Calculations on ZnAl2SiO6 (P-3m1) (at 3 GPa) with LDA yield a hole mass (harmonic mean over directions) of 1.365 m_e.
With revTPSS, we obtain for Sr2CuO3 (Immm) (+0.75% uniaxial strain along [010]) a density of states within about 0.2 eV of the Fermi level of 0.117 states/eV per atom.
With PBEsol, we obtain for Al3Ta3N8 (Pm) (+0.75% biaxial strain in the (001) plane) a lattice constant a of 7.953 Å, a lattice constant b of 3.329 Å, a lattice constant c of 7.942 Å, a density of 6.525 g/cm³, a mean distance to the nearest neighbour of 1.902 Å and a shortest distance from N to its first shell of neighbours of 1.847 Å.
With PBEsol, we obtain for W2MoO9 (P-3m1) a calculated band gap of 0.3 eV.